| Crystal | Space group | Theory | Computed band-gap energy [eV] |
|---|---|---|---|
| F7PSi | R3m | r²SCAN+rVV10 | 6.53 |
| hafnium nickel gallium arsenide Hf2Ni2GaAs | I-42d | r2SCAN meta-GGA | 0.68 |
| rubidium silver aluminum antimonide Rb2AgAlSb2 | Ibam | r²SCAN+rVV10 | 0.49 |
| BO9P2Ta | I-4c2 | HSE06 hybrid DFT | 5.15 |